First-principles data

Within HSE06, Tc_Zr in monoclinic zirconium(IV) oxide (charge -1, spin 1, about C1 symmetry, nucleus: Tc with 6 O at 2.00 to 2.22 Å, part of the defect and with the most spin) (remark: transition-metal guests' couplings missed their lab check; the orbital term is left out, and may be large) is found to have a principal value of A(⁹⁹Tc) smallest in magnitude of -197 MHz, a middle-magnitude principal component of the technetium-99 hyperfine interaction of -391 MHz, a ⁹⁹Tc principal hyperfine coupling constant of largest magnitude of -461 MHz and a core-polarization contribution to the ⁹⁹Tc isotropic hyperfine coupling of -78.3 MHz.